Calculated properties

Task: estimate the HISS result for H_i near HfO2/In-terminated InAs(001) (6.2 Å into the InAs from interface 1, the upper cation-terminated (001) face of InAs against HfO2, bonded to 1 As at charge +1, bonded to 1 In at charge -1) (remark: one site in one model; one charge is only metastable; the same calculation in HSE06 missed its lab check).
Answer: transition level above valence band of InAs (+1/0) 1.41 eV